- monoclinic Cs2NaInI4 in P2/m, monoclinic, +3% biaxial strain in the (001) plane, other dimensions held: DFT (PBEsol) computed band gap 2.62 eV